NiAl (Pm-3m), free-standing 1.21 nm thick (110) film, 6 atomic layers, with 8.6 H atoms/nm² adsorbed in an ordered layer on the top face, 300 K, current along [001], by projection on atomic spheres by r²SCAN => relative contribution of atomic layer 6 from the top (aluminum and nickel) to the ballistic conductance 20.4 %
the gas-phase dissociative ionization e⁻ + CF3SH → CF3S⁺ (rearranged) + H + 2 e⁻, parent molecule: trifluoromethanethiol by r2SCAN-D4//ωB97X-D3(BJ) (remark: not checked against measurements) => thermodynamic threshold energy at 0 K 13.04 eV
hydroxylated m-ZrO2(-111) slab carrying 4.5 bridging OH per nm², tricarbonyl(trimethylenemethane)ruthenium adsorbed on a full inhibitor layer of trimethoxy(propyl)silane (bound by Si(nPr)(OMe)3 + H* → SiC5H13O2* + CH4O; 2.3 per nm²), less one molecule per cell,, 1.33 nm² slab cell, gas phase at 10 Pa by transition-state theory on r2SCAN+rVV10 (remark: not checked against measurements; with estimated vibrations) => base-10 logarithm of the equilibrium fractional coverage of the intact adsorbate at 250 °C, without reactions -2.4
Cl-loss channel forming RhBr2⁻ in DEA to gaseous RhClBr2 by CCSD(T)//ωB97X-D3(BJ) (remark: not checked against measurements; a ground state's spin is unsure) => thermodynamic threshold energy at 0 K -1.27 eV
bare, unpassivated NiSi(010) (space group No. 62, Pnma setting, b shortest), C atom (bonded to 2 C and F; one of 2 alike) of intact adsorbed hexafluorobutadiene, adsorbed at a surface density of 0.89 × 10¹⁴ per cm² by r2SCAN+rVV10 (remark: the thin slab distorts; the surface is metastable, as it has a lower form; at best metastable, as a reacted form is lower) => lower end of the C–C bond-length range 1.34 Å, largest bond length d(C–C) 1.51 Å, d_C-F 1.34 Å, vertical position with respect to the top non-H surface atom prior to adsorption 2.5 Å
the gas-phase dissociative ionization e⁻ + TiMeCl3 → TiCl3⁺ + CH3 + 2 e⁻ by PBE0-D3(BJ)//ωB97X-D3(BJ) (remark: not checked against measurements) => thermodynamic threshold energy at 0 K 11.14 eV
amorphous Ga-Zn oxide (Ga:Zn = 1:5), O atom (bonded to 1 Ga and 2 Zn; 2.57 Å from the defect) at interstitial H (charge +1; as a hydroxyl; nearest metals Zn at 2.6 Å, Zn at 2.7 Å, Zn at 2.8 Å, Zn at 3.0 Å and Zn at 3.0 Å) by r²SCAN (remark: such values missed their lab check; a learned potential made the glass; includes a lasting rearrangement of the glass) => oxygen-17 quadrupolar coupling C_Q 4.14 MHz, electric field gradient asymmetry parameter 0.81
the reaction SiFI2* → SiFI* + I* on Si-terminated CoSi2(111) by harmonic transition-state theory on optB88-vdW//rev-vdW-DF2 (remark: the same calculation in rev-vdW-DF2 missed its lab check on barriers) => log10 of the forward rate constant in s⁻¹ at 200 °C 11.7, log10 of the forward rate constant in s⁻¹ at 300 °C 11.8, log10 of the forward rate constant in s⁻¹ at 400 °C 11.9, common logarithm of the rate constant of the back reaction in s⁻¹ per site, at 300 °C and unit coverages 9.1
[NbO(OH)3(H2O)2](aq) + HF(aq) = [NbOF(OH)2(H2O)2](aq) + H2O by PBE0-D3(BJ)/SMD//B3LYP-D4 with no outer waters (remark: not checked against measurements, and ωB97M-V/SMD's mean absolute error on binding constants is 8.1 log units) => base-10 logarithm of the equilibrium constant at 25 °C 9.5
Σ17 (530)[001] symmetric tilt grain boundary in β-Sn by r²SCAN (remark: not checked against measurements; r2SCAN puts another bulk phase lower; may depend on the cell's size; the boundary is a wide layer) => work of decohesion to relaxed, pristine free surfaces 0.74 J/m²
gas-phase dissociation ZrMe2 → ZrMe + CH3 by ωB97M-V//ωB97X-D3(BJ) (remark: not checked against measurements; a ground state's spin is unsure) => bond dissociation energy D_0 2.92 eV
diamond cubic Si, Mn_i, charge 0, spin 3/2, about C3v symmetry, nucleus: Si with 4 Si at 2.35 to 2.36 Å, 4.5 Å from the atom with the most spin, mean of 6 alike by HSE (remark: the isotropic part lacks core polarization) => Si-29 contact hyperfine constant 6.12 MHz, silicon-29 dipolar hyperfine coupling constant (A∥ − A_iso)/2 -0.25 MHz
aqueous conversion of [Sb(OH)(H2O)4]²⁺ (distorted square pyramidal, singlet) to [Sb(OH)(H2O)5]²⁺ (pentagonal pyramidal, singlet), stoichiometry completed with H₂O(l) by LC-ωPBE-D3(BJ)/SMD//B3LYP-D4 with no outer waters (remark: not checked against measurements) => standard ΔG at 25 °C 2.7 kJ/mol
Zr-substituted perovskite SrTiO3 (3 Zr on Ti sites per 8 formula units), one quasirandom arrangement, vanishing stress tensor, sp. gr. P1 by r2SCAN+rVV10 (remark: not checked against measurements) => mean bond distance around Sr 2.718 Å, shortest Sr bond length 2.483 Å, effective coordination number of Sr 9.9, maximum Sr displacement from the ideal position 0.17 Å, mean bond distance around Zr 2.072 Å, shortest Zr bond length 2.035 Å
wurtzite GaN (P63mc), Mn on Ga's site next to interstitial H, charge 0, C3v symmetry, local vibrational mode: the 3rd highest of 3, mostly of atoms other than the defect's H, in a phonon gap by r²SCAN (remark: its lab check passed, but had no case like this) => Δω_harm (H→D at the defect) -10.0 cm^-1, harmonic H/D frequency ratio with the defect's H replaced by D 1.021, ν_harm(¹⁵N) − ν_harm(¹⁴N) for substitution of one N at a distance of 1.02 Å from the defect H -11.8 cm^-1
tetragonal (P42/nmc) ZrO2 with La on 12.5% of the cation sites and Nb on 12.5% of the cation sites, stress-free, one quasi-random Zr24La4Nb4O64 cell by GGA-PBEsol (remark: not checked against measurements) => theoretical band gap (counting any defect levels) 3.25 eV